First-principles data

amorphous Ga2O3, Ga atom (neighbours O at 1.86, 1.88, 1.95 and 2.17 Å; H at 1.67 Å; nearest metal Ga at 2.94 Å; 1.67 Å from the defect) at an O vacancy holding one H (charge -1; as H on metal; the missing O was bonded to 3 Ga; nearest metals Ga at 1.9 Å, Ga at 2.0 Å, Ga at 2.2 Å, Ga at 3.0 Å and Ga at 3.2 Å) / HSE06 on r²SCAN geometries (remark: such values missed their lab check; a learned potential made the glass; metals trap two of the electrons) / ⁷¹Ga NMR quadrupolar coupling parameter C_Q: -15.6 MHz / asymmetry η$_Q$ of the quadrupole coupling tensor: 0.67
the aqueous cleavage of the Ge-O bond of Ge(SiH3)3-OH (a cluster model of SiGe) by HCl, 3 further explicit waters, etchant at 1 mol/L, its parts already together, an alternative to the lowest path found, direct path with no adduct / ωB97M-V/SMD//B3LYP-D4 (remark: this method missed its lab check) / Gibbs free energy barrier at 25 °C (largest rise from the reactants or any preceding minimum): 21.3 kJ/mol
monoclinic zirconium dioxide (P2$_1$/c), complex formed by C replacing O and C replacing O, net charge 0, at one O lattice position having 4 Zr atoms 2.15 to 2.27 Å away and another having 3 Zr atoms 2.05 to 2.16 Å away / r2SCAN meta-GGA (remark: such values missed their lab check) / initial-state O 1s BE shift vs. pristine bulk (one atom, 3.4 Å from defect center): -0.04 eV / initial-state O 1s BE shift vs. pristine bulk (one atom, 3.5 Å from defect center): 0.12 eV / initial-state O 1s BE shift vs. pristine bulk (one atom, 4.1 Å from defect center): 0.16 eV
hydroxylated α-Al$_2$O$_3$(0001) surface with 15.3 bridging OH groups per nm², surface O atom (bonded to H and 2 Al, and to Ti of the adsorbate; donating an H bond to O; 0.2 Å above the adsorbate-free surface's top heavy atom) beside intact adsorbed Ti(OEt)4, surface concentration Γ = 0.73 nm⁻² / PBEsol ΔSCF on r²SCAN+rVV10 geometries (remark: its lab check passed, but had no case like this) / O 1s core ionization energy (relative to the vacuum level of the surface with no adsorbate, calibrated using one experimental peak): 535.82 eV / O 1s CLS relative to the substrate component: 1.48 eV